Calculated properties

Formula	Space group	System	Method	Result	experiment
Y6SbAs3Se2	C2	-	PET-OMat-S (machine-learned potential)	isotropic shear modulus μ (Hill approximation) 44.25 GPa; Hill Young's modulus EH 110.0 GPa; highest Γ-point phonon frequency of the simulation cell 210.1 1/cm; energy of mixing ΔE_mix (reference states: Y3Sb2Se and Y3As2Se, both in space group Immm) 9.574 meV per atom; Poisson's ratio (Hill) 0.243; longitudinal wave speed cL in a polycrystal 4.796 km/s	-
FePt2Zn	P4/mmm	-	r2SCAN	formation energy from the elements -0.48 eV atom⁻¹	-
Cu2Te2Se	R-3m	-	PBEsol	formation energy from the elements 0.02 eV atom⁻¹	-
C54 TiSi2	-	-1.2% uniaxial strain along [001]	r2SCAN	electron-phonon coupling constant λ 0.293; electronic MFP λe (T = 300 K) 12.62 nm	-
MoNi2	P6/mmm	-	PBEsol	Debye temperature derived from elastic moduli 475.5 K	-
Mg7S2Se3Te2	R3m	+1% biaxial strain in the (0001) plane	r2SCAN	lowest zone-center optical phonon frequency (negative if imaginary) 25.84 1/cm	-
Ag2CdSiSeTe3	Cm	-	PBEsol+D3	average volume per atom 27.8 Å³ per atom	-
Co4AlIn2Ge	Pmmm	-	r²SCAN+rVV10	electronic DOS in a window of about ±0.4 eV centered on the Fermi energy 0.493 states/eV per atom; spin polarization near the Fermi level -8.29 %; largest atomic spin magnetic moment 0.885 Bohr magnetons	-
CaF2	Fm-3m	started as Immm	PBEsol	calculated energy gap 7.24 eV	band gap 12.0 eV (fluorite)
Al2In2P3Sb	Pmm2	-	PET-OMat-S (machine-learned potential)	isotropic shear modulus μ (Hill approximation) 32.53 GPa; Hill Young's modulus EH 82.76 GPa; highest Γ-point phonon frequency of the simulation cell 379.2 1/cm; energy of mixing ΔE_mix (reference states: In4P3Sb and Al4P3Sb, both in space group Pmm2) 16.40 meV per atom; Poisson's ratio (Hill) 0.272; hardness (Vickers, empirical estimate) 4.912 GPa	-
Na3AgI3Br	Pm-3m	-	HSE06	formation energy from the elements -1.26 eV atom⁻¹	-
MgZn2O3	I-4m2	at 4 GPa	PET-OMat-S (machine-learned potential)	average lattice thermal conductivity at room temperature 34.37 W/(m·K); lattice thermal conductivity perpendicular to the c axis at room temperature 38.11 W/(m·K); isotopically pure lattice thermal conductivity κ_pure at room temperature, averaged over x, y and z 37.24 W/(m·K)	-
Ba4Tl3InBi3As	Cm	-	r2SCAN	reciprocal of the direction-averaged inverse hole effective mass 0.486 m0; isotropic shear modulus μ (Hill approximation) 15.65 GPa; Hill Young's modulus EH 39.76 GPa; highest Γ-point phonon frequency of the simulation cell 131.6 1/cm; energy of mixing ΔE_mix (reference states: Ba4Tl3InAs4 and Ba4Tl3InBi4, both in space group Cm) 10.48 meV per atom; Poisson's ratio (Hill) 0.270	-
NbO	Pm-3m	+1% uniaxial strain along [111]	r2SCAN	lattice constant a 4.224 Å; density ρ 7.200 g cm⁻³; mean distance to the closest neighbouring atom 2.112 Å; minimum first-shell distance around O 2.112 Å; d_max from O to its first coordination shell 2.112 Å; ⟨ε⊥⟩ -0.296 %	unstrained NbO (cubic, Pm-3m): a = 4.211 Å, density 7.3 g/cm³ (theoretical density)
MgScCu4	F-43m	-	r²SCAN+SOC	calculated energy gap 0.00 eV	-
Mg4InGaP2N8	Pm	-	MACE-MPA-0 (machine-learned potential)	lowest zone-center optical phonon frequency (negative if imaginary) 116.4 1/cm	-